Calculated properties

| formula | symmetry | system | theory | remark | result |
|---|---|---|---|---|---|
| antipolar o-ZrO2 (Pbca) with Ti substituted at 18.8% of the cation sites | - | fully relaxed, single Zr26Ti6O64 SQS | r²SCAN+rVV10 | - | effective coordination number around Ti 6.4; mean interatomic distance from Ti to its bonded neighbors 2.040 Å; effective coordination number around Zr 6.8; mean interatomic distance from Zr to its bonded neighbors 2.141 Å; effective coordination number around O 3.4; mean interatomic distance from O to its bonded neighbors 2.115 Å |
| gas-phase reaction cyclo[CH(SiCl3)CHCHCHCH] → cyclo[C(SiCl2)CHCHCHCH] + HCl | - | - | RPBE//PBE0-D3(BJ) | not checked against measurements | enthalpy of reaction at 298 K 236.9 kJ mol⁻¹ |
| Ni(tmeda)Cl2 + Si2H6 → NiH(tmeda)Cl + SiH3SiH2Cl ligand-transfer reaction in the gas phase | - | tmeda: tetramethylethylenediamine | ωB97M-V//ωB97X-D3(BJ) | not checked against measurements; a ground state's spin is unsure | ΔH_rxn at 298 K 82.7 kJ mol⁻¹; ΔG_rxn (100 °C, 1 bar) 73.5 kJ mol⁻¹; ΔG_rxn (200 °C, 1 bar) 71.0 kJ mol⁻¹; ΔG_rxn (300 °C, 1 bar) 68.6 kJ mol⁻¹; ΔG_rxn (400 °C, 1 bar) 66.2 kJ mol⁻¹ |
| a-AlF3 | - | reaction Al* + F* + SiI4(g) → AlI* + SiFI3(g) at a top Al atom (originally bonded to 5 F), surface unit cell of 1.39 nm² | HSE06-D3(BJ)//r²SCAN+rVV10 | not checked against measurements; one site of one small amorphous model | reaction energy ΔE for taking up the ligand -0.05 eV |
| monoclinic hafnium(IV) oxide | P21/c, monoclinic | hafnium-site chromium, net magnetization 1 μB (q = +1), 2 μB (q = 0) | r2SCAN | such values missed their lab check | effective phonon energy ħΩ in charge state +1, along the +1/0 configuration coordinate 28 meV; Franck–Condon shift d_FC in charge state 0, from the geometry of charge state +1 1.05 eV; Huang-Rhys parameter for charge state 0, from the relaxed geometry of charge state +1 30; effective phonon energy ħΩ in charge state 0, along the +1/0 configuration coordinate 29 meV; emission FWHM at 0 K for electron capture in charge state +1 0.52 eV |
| the I2 stacking fault on (0001) in a random wurtzite Zn0.667Mg0.333O alloy | - | without segregation | r2SCAN | - | dilatation normal to the fault 0.052 Å |
| β-gallium sesquioxide | - | gallium-site arsenic, Ga_oct site, q = +2, 1×10²⁰ defects cm⁻³, T = 300 K, RTA without phonon-electron scattering | HSE06 (partly with r²SCAN force constants) + T-matrix and Boltzmann transport | the same calculation in r2SCAN missed its lab check on dopants that give free carriers; the defect's scattering is probably a little low | phonon frequency at 50% thermal conductivity accumulation 2.2 THz; Λ_ph at 50% cumulative κ_ph 76 nm |
| pristine ruthenium (0001) substrate | - | N atom (bonded to 2 C and Si, and to Ru of the surface) of intact adsorbed SiMe3(NEt2), coverage 0.99 × 10¹⁴ cm⁻² | r²SCAN+rVV10 | - | min. N-C bond distance 1.48 Å; longest N-C bond distance 1.49 Å; N–Si bond length 1.82 Å; N(adsorbate)-Ru(surface) bond distance 2.51 Å; vertical offset Δz from the highest non-H atom of the pre-adsorption surface 2.6 Å |